Simulation summary

1. TiN(100) (clean surface), tricarbonyl(2,3-dimethylbutadiene)ruthenium adsorbed on a full inhibitor layer of bis(dimethylamino)dimethylsilane (bound by SiMe2(NMe2)2 → SiC4H12N* + C2H6N*; 1.1 per nm²), less one molecule per cell,, 1.78 nm² cell: transition-state theory on optB88-vdW//r2SCAN+rVV10 (remark: not checked against measurements; with estimated vibrations) activation energy of non-dissociative desorption at 250 °C (Arrhenius) 1.51 eV, base-10 logarithm of the rate constant for desorption of the intact molecule in s⁻¹ at 150 °C 2.4, base-10 logarithm of the rate constant for desorption of the intact molecule in s⁻¹ at 250 °C 5.9, base-10 logarithm of the rate constant for desorption of the intact molecule in s⁻¹ at 350 °C 8.2